Within HSE06 ΔSCF on r²SCAN+rVV10 geometries, a surface Si atom (bonded to 3 Si, and to B of the adsorbate; level with the adsorbate-free surface's top heavy atom) beside the adsorbed product of the step Si-H* + BCl3 → Si-BCl2* + HCl on Si(100)-(2×1):H with H–Si–Si–H dimers (adsorption density 0.85 nm⁻²) (remark: its lab check passed, but had no case like this; the product may have lower forms) is found to have a binding energy E<sub>b</sub> of the silicon 2p3/2 level with respect to the vacuum level of the surface without adsorbates (calibrated to one measured line) of 103.98 eV and a silicon 2p3/2 core-electron binding energy shift (ΔCEBE) from the same level in the substrate of 0.07 eV.
A Si atom (in C6H18N3Si; bonded to 3 N, and to O of the surface) of the adsorbed product of the step O-H* + SiH(NMe2)3 → O-Si(NMe2)3* + H2 on α-cristobalite SiO2(101) with 4.9 single silanols per nm² (coverage 0.61 per nm²) was studied in PBEsol ΔSCF on r²SCAN+rVV10 geometries (remark: its lab check passed, but had no case like this; the product may have lower forms), where its binding energy E<sub>b</sub> of the silicon 2p3/2 level with respect to the vacuum level of the surface without adsorbates (calibrated to one measured line) equals 106.89 eV and its silicon 2p3/2 core-electron binding energy shift (ΔCEBE) from the same level in the substrate equals -1.51 eV.